Computed values

- pristine W(110) compared to a-SiO2 with a surface OH density of 4.1 per nm², initial uptake of bis(acetylacetonato)dicarbonylruthenium with no inhibitor, at 10 Pa precursor: transition-state theory on rev-vdW-DF2//r2SCAN+rVV10 (no better than guessing on published processes) (remark: this method missed its lab check on sticking probabilities; first steps on ideal surfaces, not a film's selectivity; one patch of a glass that a learned potential made; the limits are for a further step that takes 1 s or no time; the slab has a lower form; this approach missed its lab check on selectivity; uptake on SiO2 is rough; uptake on W(110) may be too high) lower bound on the orders of magnitude by which uptake is faster on W(110) than on SiO2 at 150 °C 6.8, upper bound for the uptake rate on W(110) relative to that on SiO2, as log10, at 150 °C 12.8